Computed values

Task: estimate the ωB97M-V//r2SCAN+rVV10 result for the reaction O-H* + HfCl4 → O-HfCl3* + HCl at a full inhibitor layer of (dimethylamino)trimethylsilane (bound by SiMe3(NMe2) + H* → SiC3H9* + C2H7N; 3.1 per nm²) on hydroxylated monoclinic HfO2(-111) surface with 2.3 terminal and 2.3 bridging OH groups per nm² (lateral cell area: 1.31 nm²) (remark: not checked against measurements; other bonds change too).
Answer: reaction energy from the separated reactants to the separated products 0.41 eV

Task: estimate the optB88-vdW//r2SCAN+rVV10 result for the reaction O-H* + HfCl4 → O-HfCl3* + HCl at a full inhibitor layer of (dimethylamino)dimethyl(octyl)silane (bound by SiMe2(nOct)(NMe2) + H* → SiC10H23* + C2H7N; 2.8 per nm²) on amorphous SiO2 with 4.1 OH/nm² (lateral cell area: 1.45 nm²) (remark: not checked against measurements; one patch of a glass that a learned potential made; the slab has a lower form).
Answer: transition-state energy referenced to the reactants at infinite separation 1.63 eV, Ea from the adsorbed state 2.45 eV, change in transition-state energy due to the inhibitor (inhibited − uninhibited, most favorable site on each) 2.32 eV, adsorbed-product state energy with respect to the isolated reactants 1.52 eV and reaction energy from the separated reactants to the separated products 1.03 eV

Q: What does transition-state theory on optB88-vdW//r2SCAN+rVV10 give for the reaction Ru(cymene)(chd) → Ru(chd)* + cymene* (Ru(cymene)(chd) = (1,3-cyclohexadiene)(p-cymene)ruthenium) at a full inhibitor layer of aniline (bound by aniline → C6H6N* + ½ H2; 4.5 per nm²), less one molecule per cell, on bare (100) face of TiN (1.78 nm² slab cell, gas phase at 10 Pa) (remark: not checked against measurements; from a constrained structure, not a true saddle; its electronic state is in doubt; the inhibitors move aside, over an unknown barrier; with estimated vibrations)?
A: The log10 of the forward rate constant from the adsorbed state (s⁻¹) at 250 °C is -39.5.

Task: estimate the transition-state theory on rev-vdW-DF2//r2SCAN+rVV10 result for the reaction Ru(EtCp)2 → C14H17Ru* + H* (by C-H scission; Ru(EtCp)2 = bis(ethylcyclopentadienyl)ruthenium) at a full inhibitor layer of aniline (bound by aniline + OH* → C6H6N* + H2O; 2.7 per nm²) on amorphous MoO3 with 4.1 OH per nm² (a model of molybdenum's native oxide) (1.46 nm² cell, gas at 10 Pa) (remark: not checked against measurements; from a constrained structure, not a true saddle; one patch of a glass that a learned potential made; the product can fall back, so it assumes a further step that takes 1 s; with estimated vibrations).
Answer: log10 of net reaction events per site per second at 150 °C, disregarding competing reactions -11.2, log10 of net reaction events per site per second at 250 °C, disregarding competing reactions -11.6 and log10 of net reaction events per site per second at 350 °C, disregarding competing reactions -12.0

Task: estimate the ωB97M-V//r2SCAN+rVV10 result for the reaction Mo(cht)(CO)2* + H2 → Mo(cht)(CO)2(H2) (which leaves the surface) on AlN(0001), with NH2 on three in four of the top Al atoms and NH3 on the rest, carrying the product of Mo(cht)(CO)3 → Mo(cht)(CO)2* + CO (1.00 nm² cell) (remark: not checked against measurements; the polar slab has an unscreened field).
Answer: reaction energy from the separated reactants to the separated products 0.52 eV

Q: What does RPBE//r2SCAN+rVV10 give for the reaction HfCp(NMe2)3 → Hf(NMe2)3* + C5H5* (HfCp(NMe2)3 = (cyclopentadienyl)tris(dimethylamido)hafnium) on clean (111) facet of Pt (lateral cell area: 1.07 nm²) (remark: r2SCAN+rVV10 missed its lab check on barriers; a lower path may exist; crowded by its periodic images; its electronic state is in doubt)?
A: The Ea from the adsorbed state is 0.73 eV and the transition-state energy referenced to the reactants at infinite separation is 1.63 eV.

Task: estimate the transition-state theory on rev-vdW-DF2//r2SCAN+rVV10 result for the reaction O-H* + Ru(tmm)(CO)3 → O-Ru(CO)3(tmm·H)* (Ru(tmm)(CO)3 = tricarbonyl(trimethylenemethane)ruthenium) at a full inhibitor layer of aniline (bound by aniline + OH* → C6H6N* + H2O; 3.6 per nm²), less one molecule per cell, on wurtzite CoO(0001) with 5.7 bridging OH per nm² (a model of cobalt's native oxide) (1.40 nm² cell, gas at 10 Pa) (remark: not checked against measurements; a higher saddle may lie on the way; an unconfirmed saddle; this method nearly closes the oxide's gap; with estimated vibrations).
Answer: log10 of the forward rate constant from the adsorbed state (s⁻¹) at 250 °C 3.6

Q: What does transition-state theory on rev-vdW-DF2//r2SCAN+rVV10 give for the reaction Mo(CO)3(cht·H)* + H2 → MoH(CO)3(cht·H)* + H* (with that H on an atom that held the fragment) on amorphous WO3 with 4.1 OH per nm² (a model of tungsten's native oxide), carrying the product of O-H* + Mo(cht)(CO)3 → O-Mo(CO)3(cht·H)* (1.46 nm² slab cell, gas phase at 10 Pa) (remark: not checked against measurements; a lower path may exist; an unconfirmed saddle; one patch of a glass that a learned potential made; the precursor's own reaction is doubtful; with estimated vibrations)?
A: The log10 of the forward rate constant from the adsorbed state (s⁻¹) at 250 °C is -1.5.

Q: What does transition-state theory on optB88-vdW//r2SCAN+rVV10 give for the reaction Ru(dmpd)2 → C14H21Ru* + H* (by C-H scission; Ru(dmpd)2 = bis(2,4-dimethylpentadienyl)ruthenium) at a full inhibitor layer of butanethiol (bound by BuSH → C4H9S* + ½ H2; 6.1 per nm²) on clean (111) facet of Cu (1.48 nm² slab cell, gas phase at 10 Pa) (remark: not checked against measurements; a surface atom is drawn up, over an unknown barrier; from a constrained structure, not a true saddle; the final products' energy is unknown; with estimated vibrations)?
A: The log10 of net reaction events per site per second at 150 °C, disregarding competing reactions is -50.1, the log10 of net reaction events per site per second at 250 °C, disregarding competing reactions is -40.7 and the log10 of net reaction events per site per second at 350 °C, disregarding competing reactions is -34.2.

Task: estimate the transition-state theory on rev-vdW-DF2//r2SCAN+rVV10 result for the reaction AlCl3 → AlCl3* (between the inhibitors) at a full inhibitor layer of butanethiol (bound by BuSH → C4H9S* + ½ H2; 5.9 per nm²), less one molecule per cell, on bare Mo(110) (1.54 nm² cell, gas at 10 Pa) (remark: not checked against measurements; from a constrained structure, not a true saddle; the top may be a constrained point on the way into the layer; with estimated vibrations).
Answer: Arrhenius activation energy Ea with the adsorbed state as initial state, T = 250 °C 0.64 eV, log10 of the forward rate constant from the adsorbed state (s⁻¹) at 250 °C 6.8, lg(k_rev/s⁻¹), T = 250 °C -6.6 and decadic logarithm of the reaction probability per incident molecule at 250 °C -6.4

Task: estimate the transition-state theory on rev-vdW-DF2//r2SCAN+rVV10 result for the reaction [C6H5N]H* + MoO2(acac)2 → [C6H5N]MoO2(acac)* + Hacac (MoO2(acac)2 = bis(acetylacetonato)dioxomolybdenum) at a full inhibitor layer of aniline (bound by aniline + OH* → C6H6N* + H2O; 4.5 per nm²) on amorphous Al2O3 with 7.2 OH/nm² (1.11 nm² slab cell, gas phase at 10 Pa) (remark: not checked against measurements; from a constrained structure, not a true saddle; one patch of a glass that a learned potential made; the slab has a lower form; with estimated vibrations).
Answer: decadic logarithm of the reaction probability per incident molecule at 250 °C -48.3

Q: What does r2SCAN+rVV10 give for the reaction HfCp2Me2 → C12H15Hf* + H* (by C-H scission; HfCp2Me2 = bis(cyclopentadienyl)dimethylhafnium) at a full inhibitor layer of 3-hexyne (bound by hexyne → C6H9* + ½ H2; 3.2 per nm²) on clean (0001) facet of Ru (lateral cell area: 1.57 nm²) (remark: the inhibitors move aside, over an unknown barrier)?
A: The net Bader charge of the reacting Ru atom at the TS is 0.11 e, the net Bader charge of the reacting C atom at the TS is -0.27 e and the net Bader charge of the reacting H atom at the TS is 0.01 e.

Task: estimate the transition-state theory on r2SCAN+rVV10 result for tricarbonyl(2,3-dimethylbutadiene)ruthenium adsorbed on Si(100)-2×1 fully covered by H–Si–Si–NH2 dimers with the same orientation along the row (1.18 nm² slab cell, gas phase at 10 Pa) (remark: not checked against measurements).
Answer: log10 of the equilibrium fractional coverage by the intact molecule at 250 °C, ignoring reactions -8.8

Q: What does transition-state theory on r2SCAN+rVV10 give for HfCl4 adsorbed on a full inhibitor layer of butanethiol (bound by BuSH → C4H9S* + ½ H2; 6.1 per nm²), less one molecule per cell, on clean (110) facet of W (1.48 nm² slab cell, gas phase at 10 Pa) (remark: not checked against measurements; the reference layer relaxed to a lower form; with estimated vibrations)?
A: The log10 of the equilibrium fractional coverage by the intact molecule at 250 °C, ignoring reactions is -9.2.

Task: estimate the ωB97M-V//r2SCAN+rVV10 result for the reaction Ge-H* + AsH3 → Ge-AsH2* + H2 on Ge(100)-(2×1), with one H on each dimer atom (1.28 nm² cell) (remark: not checked against measurements).
Answer: adsorbed-product state energy with respect to the isolated reactants -0.53 eV, reaction energy from the separated reactants to the separated products -0.45 eV and ΔE_des (gaseous product) 0.08 eV

Task: estimate the transition-state theory on r2SCAN+rVV10 result for the reaction Mo(PhEt)2 → Mo(PhEt)* + PhEt (Mo(PhEt)2 = bis(ethylbenzene)molybdenum) on β-Si3N4(0001) surface terminated with 6.0 OH nm⁻² and 6.0 NH nm⁻² (1.50 nm² slab cell, gas phase at 10 Pa) (remark: this method missed its lab check on sticking probabilities; a higher saddle may lie on the way; a lower path may exist; an upper limit; the final products' energy is unknown; the product isn't quite the equation's; the slab has a lower form; with estimated vibrations).
Answer: log10 of net reaction events per site per second at 150 °C, disregarding competing reactions -17.6, log10 of net reaction events per site per second at 250 °C, disregarding competing reactions -14.5, log10 of net reaction events per site per second at 350 °C, disregarding competing reactions -12.4 and log10 of net reaction events per site per second at 450 °C, disregarding competing reactions -10.9

Task: estimate the r2SCAN+rVV10 result for H2 adsorbed on a full inhibitor layer of acetic acid (bound by AcOH + OH* → C2H3O2* + H2O; 3.8 per nm²) on Ru(0001) surface covered by disordered RuO2 with 3.8 OH/nm² (Ru native-oxide model) (lateral cell area: 1.57 nm²) (remark: one patch of a glass that a learned potential made).
Answer: change in the cell's dipole moment on adsorption (positive if its positive end points outward) 0.03 e Å, adsorbate-induced work function shift -0.03 eV, zero-point correction to the adsorption energy, ΔE_ZPE 0.15 eV and adsorption entropy from harmonic vibrational frequencies at 250 °C and 1 bar -119 J/(mol K)